Calculated properties

At the PBEsol level, ZrTi5Ga2O2 [Amm2] shows a bulk modulus B of 162 GPa.
At the PBEsol level, intermetallic MgAg6Al [#123] shows a bulk modulus B of 108 GPa.
At the MACE-MPA-0 (machine-learned potential) level, LuCu2As2 (lutetium copper arsenide) [#164] shows a bulk modulus B of 99 GPa.
At the PET-OMat-S (machine-learned potential) level, Al4InAsSb4 [#82] (at 1 GPa) shows a bulk modulus B of 54 GPa.
According to PBEsol, Al2MgSiO6 [#148] has a bulk modulus B of 199 GPa.
According to r2SCAN, Lu3O4Br [P4/mmm] (remark: doubtful: the cell is unstable against strain in DFT) has a bulk modulus B of 67 GPa.
According to SevenNet-l3i5 (machine-learned potential), intermetallic Fe5MnNi6 [#71] has a bulk modulus B of 211 GPa.
At the PBEsol level, intermetallic Sc4Li3Zn [#123] shows a bulk modulus B of 44 GPa.
At the SevenNet-l3i5 (machine-learned potential) level, intermetallic NbRu5PtAl5 [#119] shows a bulk modulus B of 211 GPa.
According to vdW-DF2, FrCu3S2 (francium copper sulfide) [#164] (remark: doubtful: it relaxed to a cell whose proportions differ from the given one's by over 8%) has a bulk modulus B of 14 GPa.
At the PET-MAD-S 1.6 (machine-learned potential) level, La2Pt4InSi3 (lanthanum platinum indium silicide) [#115] shows a bulk modulus B of 120 GPa.
According to MACE-MPA-0 (machine-learned potential), LiZn2GaO4 (lithium zinc gallium oxide) [#121] has a bulk modulus B of 110 GPa.
At the SevenNet-l3i5 (machine-learned potential) level, CdGeTeO6 [P312] shows a bulk modulus B of 110 GPa.
At the PET-OMat-S (machine-learned potential) level, FeCoY2CSi2 [#8] shows a bulk modulus B of 127 GPa.
According to HSE06, intermetallic ScNi2Zn [#123] (on the lattice of TiNi2Zn) has a bulk modulus B of 180 GPa.
At the PBEsol level, SrAu2GaAl [I-4m2] shows a bulk modulus B of 80 GPa.